crystal, space group, system, method, remark, result
Ca1 Li2, -, "(10-10) slab, ca. 11 Å thick, outermost calcium exchanged for yttrium", BLYP, -, work function 2.68 eV
PbSi5C6, P3m1, "neutral O interstitial, 36-atom cell, from the pure elements", SCAN, doubtful: it includes the strain energy of another functional's geometry, formation energy -0.13 eV